Calculations on an O atom (bonded to 1 In, 1 Ga and 1 Zn; 2.92 Å from the defect) at an O vacancy holding one H (charge +1; as H on metal; the missing O was bonded to 2 In, 1 Ga and 1 Zn; nearest metals Ga at 1.7 Å, In at 2.1 Å, In at 2.6 Å, Zn at 2.6 Å and Ga at 3.7 Å) in non-crystalline In–Ga–Zn oxide with [In]:[Ga]:[Zn] = 1:3:2 with r2SCAN meta-GGA (remark: such values missed their lab check; a learned potential made the glass) yield an oxygen-17 quadrupolar coupling C_Q of 4.88 MHz and an electric field gradient asymmetry parameter of 0.61.

Calculations on a Ga atom (neighbours O at 1.81, 1.86, 1.87 and 1.89 Å; nearest metal Ga at 3.09 Å; 5.15 Å from the defect) at an O vacancy holding one H (charge 0; as H on metal; the missing O was bonded to 2 Ga and 1 Zn; nearest metals Ga at 1.6 Å, Ga at 1.8 Å, Zn at 2.2 Å, Ga at 2.9 Å and Ga at 3.1 Å) in non-crystalline Ga-Zn oxide of metal composition Ga:Zn = 5:1 with LAK on r2SCAN geometries (remark: not checked against measurements; a learned potential made the glass; it may ionize in a larger cell; the isotropic part lacks core polarization; this form is never the stable one in HSE06) yield a Ga-69 isotropic HFCC of 152 MHz, a principal value of A(⁶⁹Ga) with the smallest magnitude of 149 MHz, a gallium-69 principal hyperfine parameter A of intermediate magnitude of 150 MHz and a ⁶⁹Ga hyperfine coupling A_zz (largest-magnitude principal value) of 157 MHz.

Calculations on an anatase cell of 8 TiO2 units with aluminum replacing 1 of the titanium atoms and 1 Li in the interstices (lowest-energy config. found, stress σ = 0) with HSE06 on r2SCAN+rVV10 geometries (remark: the same calculation in r2SCAN+rVV10 missed its lab check; these methods wrongly put other TiO2 phases below rutile) yield a total energy referenced to the rutile polymorph of -129.6 meV per formula unit.

Calculations on RP Sr4Ti3O10 ((001) film at -3% biaxial strain, space group Cmce, the ideal Ruddlesden-Popper cell's axes a ≤ b) with DFT (PBEsol) (remark: the same calculation in r2SCAN+rVV10 missed its lab check; the Ruddlesden-Popper cell can't hold tilts that may lower it; r2SCAN+rVV10 missed a lab check of how strain shifts anatase's soft mode) yield a soft-mode frequency ω_s in the a direction of 134 cm-1, an ω_soft (E ∥ b) of 134 cm-1, a soft-mode frequency ω_s in the c direction of 115 cm-1, a fraction of the a-axis ionic permittivity due to the soft mode of 0.10, a Δε_soft/ε_ion along b of 0.10 and a fractional soft-mode contribution to ε_ion along c of 0.20.

Calculations on the gas-phase dissociation NbF5(CO)⁻ → NbF5⁻ + CO with ωB97M-V//ωB97X-D3(BJ) (remark: not checked against measurements) yield a reaction energy for dissociation at 0 K of 0.45 eV.

With r2SCAN+rVV10//rev-vdW-DF2, we obtain for the surface reaction SiHN(C(CH3)(NCH3))(CH3)(ads) → Me-amd(ads) + SiH(ads) on Cu(111) (Me-amd: N,N'-dimethylacetamidinate) (remark: the same calculation in rev-vdW-DF2 missed its lab check) a forward barrier E_a,fwd, referenced to the adsorbed reactant of 0.40 eV.

Calculations on the CH3CH(CH)CH3* → CH3CH(C)CH3* + H* step on the Al-terminated γ-TiAl(110) slab with r2SCAN+rVV10//rev-vdW-DF2 (remark: not checked against measurements; the slab's lower magnetic state isn't used) yield an energy change of the surface reaction, each species adsorbed on its own of -0.46 eV.

With HSE06 (relaxed in HSE06), we obtain for N-doped amorphous In-Ga-O (one N_O, In:Ga = 1:5) (site: O, original bonds: O–Ga 1.82 Å, O–Ga 1.85 Å, O–In 2.13 Å) (remark: a learned potential made the glass; not checked against measurements, and a related check on crystals missed; one site in one model) an O vacancy filling energy relative to ½N2 (q = 0 empty, q = -1 filled, E_F at the CBM, negative if exothermic) of -0.49 eV and an O vacancy filling energy relative to ½N2 (q = +2 empty, q = -1 filled, E_F at the CBM, negative if exothermic) of -2.43 eV.

With PBEsol at r2SCAN's lattice, we obtain for a defect pair of a substitutional carbon impurity at the oxygen site and a substitutional yttrium impurity at the hafnium site in baddeleyite-type hafnium dioxide (charge +3, at a 3-fold site of O, C1 symmetry, local vibrational mode: the highest of 2, mainly a stretch of O-C) (remark: its lab check passed, but had no case like this) a harmonic frequency ω of 1382 cm-1.

With r2SCAN with half a core hole, we obtain for an O atom (neighbours Zn at 1.98 Å (which has 5 O), In at 2.13 Å (6 O), In at 2.15 Å (6 O), In at 2.22 Å (7 O)) in amorphous In-Ga-Zn oxide (In:Ga:Zn = 10:1:1) (defect-free, quenched sample 3, 1 eV broadening, energy scale calibrated to ZnO's measured peak) (remark: not checked against measurements; a learned potential made the glass) an O K-edge absorption intensity at the top of peak 1 of 2 (as a cross section) of 0.99 Mb and a maximum cross-section σ_max of O K-edge absorption peak 2 of 2 of 0.88 Mb.

Calculations on the etch step Cl2(g) → Cl (on a further Si) + Cl (on its neighbour Si), with the surface's Si-Si and Si-Si and Si-H parted (the first reaction of Cl2 near the Si-Si back bond of (*Si)3SiH) on Si(111):H with one H per top Si (periodic surface cell, 1.15 nm² in area) with transition-state theory on HSE06-D3(BJ)//r2SCAN+rVV10 (remark: r2SCAN+rVV10 missed its lab check on barriers; another bond may react more easily; its electronic state is in doubt) yield a log10 r (r in s⁻¹ per free site) from the gas phase at 1 Torr, 25 °C of -8.6, a log10 r (r in s⁻¹ per free site) from the gas phase at 1 Torr, 250 °C of -3.9, a log10 r (r in s⁻¹ per free site) from the gas phase at 1 Torr, 600 °C of -1.2, a log10 k (k in s⁻¹) at 25 °C, starting from the adsorbed state of -2.1 and a log10 k (k in s⁻¹) at 250 °C, starting from the adsorbed state of 4.0.

With HSE06 + Boltzmann transport with a constant mean free path, we obtain for YIrSn (Pnma, No. 62) (r2SCAN-relaxed structure, b < a < c) (remark: the same calculation in r2SCAN missed its lab check; so anisotropic that a polycrystal's value can lie far from the mean) an apparent carrier concentration from the magnitude of the mean Hall coefficient at 295 K of 5.20 ×10²² cm⁻³ and a Hall mobility per nm of mean free path at 295 K of 0.667 cm2/V·s.

Calculations on Mg on Zn's site next to Sn on Ga's site in InGaZnO4 (P2/m) (Ga and Zn ordered in rows, charge +1, atom: Mg with 5 O at 1.94 to 2.22 Å, part of the defect) with r2SCAN ΔSCF (remark: such values missed their lab check, which had only other elements; the frozen core may make Mg's shifts 10 to 20% too large) yield a Mg 2p binding energy minus that of magnesium substituting for zinc in charge state 0 of 0.32 eV, an initial-state component of the Mg 2p XPS chemical shift, referenced to magnesium substituting for zinc in the 0 charge state of 0.33 eV and a final-state contribution to the Mg 2p core-level shift relative to Mg on the Zn site in charge state 0 of -0.01 eV.

With r2SCAN+rVV10, we obtain for the reaction O-H* + MoO2Cl2 → O-MoO2Cl* + HCl at a full inhibitor layer of methanesulfonic acid (bound by MeSO3H + OH* → CH3SO3* + H2O; 3.6 per nm²), less one molecule per cell, on amorphous Al2O3 surface bearing 7.2 OH groups per nm² (1.11 nm² of surface per supercell) (remark: not checked against measurements; one patch of a glass that a learned potential made; the slab has a lower form) an E_TS relative to the separated reactants of 0.05 eV, an activation barrier relative to the adsorbed state of 1.34 eV and an E(separated products) − E(separated reactants) of -0.03 eV.

With r2SCAN meta-GGA, we obtain for Pt2CuAl (P4/mmm, No. 123) a lattice parameter a of 3.965 Å and a lattice parameter c of 3.499 Å.

With r2SCAN meta-GGA, we obtain for an O atom (bonded to 2 In and 1 Zn; to 3 In and 1 Zn without the defect; 1.55 Å from the defect) at interstitial H (charge +1; as a hydroxyl; nearest metals Zn at 2.4 Å, Zn at 2.5 Å, Zn at 2.5 Å, Zn at 2.5 Å and In at 2.6 Å) in non-crystalline In-Zn oxide of metal composition In:Zn = 1:3 (remark: not checked against measurements; a learned potential made the glass; without the cell's charged background, about 0.2 eV higher per unit of positive charge; with the core hole its sign may differ) an O 1s binding energy shift in the initial-state approximation, relative to the O mean in the pristine film of 0.01 eV and an initial-state O 1s core-level binding energy shift relative to the same atom in the defect-free structure of 0.14 eV.

With r2SCAN+rVV10, we obtain for a single Y atom on free-standing graphene with a six-atom hole (one ring) (at its adsorption site) (remark: this method missed its lab check) an atom–sheet distance, measured from the sheet's mid-plane of 0.00 Å.

With r2SCAN on HSE06 geometries, we obtain for a substitutional cobalt impurity at the indium site in c-indium sesquioxide (charge +1, spin 1/2, on the In site with 6 O at a mean 2.18 Å, about S6 symmetry, nucleus: In with 6 O at 2.12 to 2.27 Å, 3.3 Å from the atom with the most spin, mean of 6 alike) a C_Q(¹¹⁵In) of 147 MHz and a Voronoi spin population of the atom of 0.001 electrons.

With RPBE on rescaled r2SCAN geometries, we obtain for an isolated [2-1-10] wire in vacuum, 0.92 nm in diameter, of tantalum mononitride (P-6m2, No. 187) (18 atoms per unit cell, composition Ta9N9, competing magnetic state with local moments up to 0.22 μ_B summing to 0.29 μ_B) (remark: not checked against measurements; functionals differ widely on its moments; another spin state competes) a G_ball/A (300 K, transport along the wire) of 0.471 ×10¹⁵ S/m².

Calculations on RhCl(PF3)2 + SiH4 → RhH(SiH3)Cl(PF3)2 (gas phase, oxidative addition) with ωB97X-D3(BJ) yield a molar entropy of the transition structure for elementary step 2 of 2 on the singlet PES relative to the separated reactants (298 K, 1 bar) of -150.5 J/(mol K) and a ΔZPE‡ relative to separated reactants (singlet path, step 2 of 2) of 5.9 kJ/mol.

With harmonic transition-state theory on r2SCAN+rVV10//rev-vdW-DF2, we obtain for *MoO(OH)F2 + *H → *MoOF2 + *H2O on Mo(110) (remark: the same calculation in rev-vdW-DF2 missed its lab check on barriers; the saddle is only one stage's, and another may be higher; DFT didn't follow the whole path) a log10 of the forward rate constant in s⁻¹ at 200 °C, per site at unit coverages of -5.2, a log10 of the forward rate constant in s⁻¹ at 300 °C, per site at unit coverages of -1.8, a log10 of the forward rate constant in s⁻¹ at 400 °C, per site at unit coverages of 0.6 and a common logarithm of the rate constant of the back reaction in s⁻¹ per site, at 300 °C and unit coverages of 8.0.

With B2GP-PLYP-D3(BJ)//ωB97X-D3(BJ), we obtain for the gas-phase dissociative ionization e⁻ + GeMe(NH2) → GeMe + NH2⁺ + 2 e⁻ (remark: not checked against measurements) a 0 K thermochemical limit for the reaction of 14.86 eV.

Calculations on monoclinic (P21/c) Hf0.75Zr0.25O2 (stress-free, one quasi-random Hf24Zr8O64 cell) with r2SCAN+rVV10 yield a pseudocubic lattice parameter, shortest axis of 5.099 Å, an intermediate pseudo-cubic cell parameter of 5.196 Å and a maximum pseudocubic lattice parameter of 5.268 Å.

With optB86b-vdW, we obtain for 7-ML WS2 with AbA/BcB/CaC/AbA/BcB/CaC/AbA interlayer registry (site order: bottom to top, uppercase = anion) (remark: not checked against measurements) an energy of the valence band top measured from the vacuum level above of -5.418 eV and a CBM energy referenced to the top-surface vacuum level of -4.465 eV.

Calculations on the gas-phase dissociation InCl3(OMe2)⁺ → InCl2(OMe2) + Cl⁺ with ωB97M-V//ωB97X-D3(BJ) (remark: not checked against measurements) yield a reaction energy for dissociation at 0 K of 6.86 eV.

With r2SCAN meta-GGA, we obtain for a gallium dangling bond back-bonded to three nitrogen atoms near the interface of Si3N4 on polar Al0.25Ga0.75N faces (0.6 Å into the Al0.25Ga0.75N from interface 1, the metal face, (0001), of Al0.25Ga0.75N against Si3N4, total charge 0, reaction: among the atoms of Ga• + HF, a step that breaks Al-H and N-H and forms H-H) (remark: one path at one site in one model; a more direct path may be much lower; a carrier stays in the bands, so the reacting atoms have another charge; only H's modes are counted; not checked against measurements) a change in forward barrier height due to zero-point energy, for hydrogen of -0.119 eV, a zero-point energy of the transition state minus that of the reactant state, with deuterium of -0.084 eV, a zero-point contribution to the barrier of the back reaction with hydrogen of -0.026 eV, a ZPE correction to the reverse activation energy (D) of -0.019 eV, a ZPE(final state) − ZPE(initial state), H isotope of -0.093 eV and a ZPE(final state) − ZPE(initial state), D isotope of -0.066 eV.

With transition-state theory on HSE06-D3(BJ)//r2SCAN+rVV10, we obtain for the reaction O-H* + HfCl4 → O-HfCl3* + HCl at a full inhibitor layer of acetic acid (bound by AcOH + OH* → C2H3O2* + H2O; 3.4 per nm²), less one molecule per cell, on amorphous WO3 with 4.1 OH/nm² (model of the native oxide on W) (A = 1.46 nm², P = 10 Pa) (remark: not checked against measurements; a structure isn't fully relaxed; one patch of a glass that a learned potential made; with estimated vibrations) an activation energy for reaction out of the adsorbed state from the Arrhenius equation at 250 °C of 1.02 eV and a log10 of the surface reaction rate constant relative to the adsorbed state, k in s⁻¹, T = 250 °C of 3.3.

Calculations on gaseous WO2F2⁺ (doublet, cation of: difluorodioxotungsten) with ωB97X-D3(BJ) yield a θ_O-W-O of 98 deg.

Calculations on the four-layer hexagonal inclusion on (111) in aluminium nitride (F-43m, No. 216) (for the two interfaces together) with LDA on r2SCAN geometries (remark: not checked against measurements) yield a fault energy per unit area of -309 mJ/m².

With ωB97X-D3(BJ), we obtain for Ni(CO)3 + NH3 → NiH(NH2)(CO)3 (gas phase, oxidative addition) (remark: a species has a lower, rearranged form) a N–H distance in the product (broken bond) of 3.41 Å, a MBO(N···H) for the cleaved bond in the product of 0.09, a length of the newly formed Ni–N bond in the product of 1.94 Å, a Mayer bond order of the new Ni-N bond in the product of 0.84, a length of the newly formed Ni–H bond in the product of 1.47 Å and a Mayer bond order of the new Ni-H bond in the product of 0.73.

Calculations on SiH2Cl2 adsorbate on Ni-terminated δ-Ni2Si(100) (lattice axes b < a < c) with r2SCAN+rVV10//rev-vdW-DF2 (remark: the same calculation in rev-vdW-DF2 missed its lab check) yield an E_ad (negative = bound) of -2.15 eV and a ΔE_form with HCl, SiH4 and H2 gases as the energy reference of -3.82 eV.

With DD-RSH-CAM, we obtain for Hf on Y's site in YAG (Y3Al5O12) (Ia-3d) (remark: a lower state may be missing; the carriers may be the host's own; a charge may not be stable; a further charge may be stable; this method missed its lab check) a lowest thermodynamically stable charge state of -1 e.